Computed values

At the HSE06 hybrid DFT level, tetragonal CuAgSb in P4/nmm (remark: without LO-TO splitting) shows a highest zone-center phonon frequency of 170 cm⁻¹. At the DFT (PBEsol) level, orthorhombic HfSnO₄ in Cmmm (remark: without LO-TO splitting) shows a highest zone-center phonon frequency of 762 cm⁻¹. According to r2SCAN meta-GGA, rhombohedral NaLuPo₂ in R-3m (+0.8% uniaxial strain along [11-20]) (remark: without LO-TO splitting) has a highest zone-center phonon frequency of 147 cm⁻¹. At the SevenNet-l3i5 (machine-learned potential) level, monoclinic Cu₂Ga₂Se₃S in C2 (at 4 GPa) (remark: without LO-TO splitting) shows a highest zone-center phonon frequency of 326 cm⁻¹.